DFT results

We ran PET-OMAD-S+D3(BJ) (machine-learned potential) on tetragonal BeZnTe2 (space group P-4m2) and found that its ZnTe–BeTe mixing energy (F-43m endmembers as reference) is 14.94 meV/atom.
When monoclinic LiPbBr3 (space group P2_1/m) is calculated with GAM (remark: doubtful), the average electron effective mass is 0.59 m0.